Calculated properties

Formula; Case; Method; Remark; Energy of mixing from SnSSe and GeSSe as such sheets [meV/atom]
SnGe3S4Se4; sheet; PET-MAD-S 1.6 (machine-learned potential); doubtful: the cell and its end members may not have kept one structure; 21.48
ordered Sn0.5Ge0.5SSe; 2D sheet; PET-MAD-S 1.6 (machine-learned potential); doubtful: the cell and its end members may not have kept one structure; 26.31